compound & system & functional & remark & reaction energy (each species adsorbed separately) [eV] \\
\hline
the reaction Ru(cod)* + O* → Ru(cyclo[CCH2CH2CHCHCH2CH2CH])* + OH* on Ru(0001) & cod: 1,5-cyclooctadiene & RPBE//rev-vdW-DF2 & this method puts whole depositions too far uphill & 0.58 \\